DFT results

Compound; Symmetry; Case; Theory; Result
ScBr2I; C2/m; sheet, 2 layers; HSE06+D3; "mean distance to the nearest neighbour 2.709 Å; height between the outermost atoms 10.12 Å; mean spacing of the layers 6.721 Å"
HfAuN; R-3m; (10-11) surface, 12.1 Å film; r2SCAN; "mean distance to the nearest neighbour 2.303 Å; distance between the film's outermost nuclei 11.04 Å; shortest distance between two atoms 2.028 Å"
monoclinic MoSc5N6; C2/m; (010) surface, thickness t = 9.3 Å; r2SCAN; "mean distance to the nearest neighbour 2.095 Å; distance between the film's outermost nuclei 7.597 Å; shortest distance between two atoms 1.986 Å"
tetragonal Sn4CdTe5; I4/m; (100) surface, thickness t = 14.8 Å; PBEsol; "mean distance to the nearest neighbour 2.982 Å; distance between the film's outermost nuclei 13.72 Å; shortest distance between two atoms 2.899 Å"